Calculated properties

compound	space group	system	functional	remark	result	observed
B11 TiAu	P4/nmm	(100) surface, 8.3 Å film	DFT-PBEsol	-	electronic density of states near the Fermi level (within about 0.2 eV) 1.067 states/eV per atom	-
(11-20) Ru$_{4}$Rh$_{3}$Ni surface	P-6m2	4.0 Å slab	DFT-HSE06	-	net magnetic moment μ 0.80 Bohr magnetons per atom	-
(11-20) Ta$_{2}$VC$_{2}$ surface	R-3m	7.7 Å slab	DFT-r2SCAN	-	surface energy per unit area 3.57 J m⁻²	-
AuSnSb	F-43m	-	optB88-vdW	-	calculated E$_{gap}$ 0.00 eV	-
Ag4Zn4AlGa3Te12	P1	-	DFT-HSE06	-	formation energy per atom -0.47 eV/atom	-
Ir$_{2}$Ni	-	(001)-cut slab, around 12 Å thick, {110} surface in the parent cubic setting, substitutional Cu on the outermost Ir sites	DFT (LDA)	-	work function Φ 4.74 eV	-
SrRuSi$_{3}$	I4mm	-	PBEsol+DMFT	-	max. long-lived d moment (PM state) 0.078 μ_B; largest instantaneous d-shell magnetic moment 1.389 μ_B	-
(010) Zr$_{5}$CN$_{4}$ surface	Immm	9.1 Å slab	AM05	doubtful: it includes the strain energy of another functional's geometry	surface energy per unit area 1.65 J m⁻²	-
(100) La$_{5}$RuSe$_{4}$ surface	I4/m	9.5 Å slab	DFT-HSE06	-	calculated E$_{gap}$ 0.00 eV	-
LaPt$_{3}$Cu$_{2}$	P6/mmm	point defect La$_\text{Cu}^{0}$, supercell size: 36 atoms, reference: pure elements	DFT-HSE06	doubtful: it includes the strain energy of another functional's geometry	formation energy 0.65 eV	-
(11-20) Ru$_{3}$Co$_{2}$Ni surface	P3m1	5.3 Å slab	DFT-r2SCAN	doubtful	electronic density of states near the Fermi level (within about 0.2 eV) 1.003 states/eV per atom; spin polarization around the Fermi energy -36.73 %; maximum local spin moment 2.111 μ_B	-
Fe$_{2}$Ru$_{3}$CoAl$_{6}$	Amm2	-	MS-PBEl	doubtful: it includes the strain energy of another functional's geometry	formation energy per atom -0.59 eV/atom	-
potassium tantalate	Pm-3m	-	DFT-r2SCAN	-	calculated E$_{gap}$ 2.29 eV	band gap = 3.6 eV (perovskite)
CsKTeCl4I2	I-4m2	-	mBJ	-	calculated E$_{gap}$ 2.14 eV	-
Sn$_{6}$PbGeSi$_{4}$	C222	-	PBEsol+D3	doubtful: it includes the strain energy of another functional's geometry	formation energy per atom 0.15 eV/atom	-
RbKCaH4	I4mm	-	DFT (LDA)	doubtful	orientationally averaged effective hole mass (harmonic average) 2.196 m0	-
(11-20) WTi$_{2}$SiC$_{4}$ surface	P3m1	4.8 Å slab	DFT-HSE06	-	calculated lowest direct bandgap 0.704 eV	-
Ti$_{3}$Co$_{2}$Cu	P-3m1	-	DFT-PBEsol	-	lowest ω$_{opt}$(Γ) (< 0 if imaginary) 64.22 cm-1	-
nickel aluminate	I4$_{1}$/amd	-	DFT-r2SCAN	-	spin polarization around the Fermi energy -100 %	-
Ca$_{3}$Cu$_{2}$O$_{5}$	Immm	-	SOGGA11	-	electronic density of states near the Fermi level (within about 0.4 eV) 0.197 states/eV per atom	-
YFePd$_{6}$	P4/mmm	-	PBEsol+DMFT	-	max. long-lived d moment (PM state) 3.034 μ_B; largest instantaneous d-shell magnetic moment 3.135 μ_B	-
(11-20) MgCd$_{3}$Se$_{3}$Te surface	P3m1	4.4 Å slab	DFT-r2SCAN	-	surface energy per unit area 0.29 J m⁻²	-
(110) gallium arsenate surface	C222$_{1}$	10.0 Å slab	HSE12s	-	calculated lowest direct bandgap 5.289 eV	-
SrAs$_{2}$F$_{8}$	C2/m	-	r2SCAN+D3(BJ)	-	a 10.54 Å; lattice parameter b 5.335 Å; unit-cell edge length c 5.786 Å; mass per unit volume 3.975 g/cc; mean nearest-neighbor separation 1.906 Å; average nearest-neighbor distance around Sr (CN = 14) 3.031 Å	-